Calculated properties

[DFT (PBEsol)] 2H-AlP, Al_P[0] defect, 36-atom host supercell, Al-rich regime (remark: doubtful): E_form = 3.1 eV
[DFT (PBEsol)] TaSiCSn (Pmm2), neutral Si-on-C antisite, 32-atom cell, from the pure elements (remark: doubtful: it includes the strain energy of another functional's geometry): E_form = -4.8 eV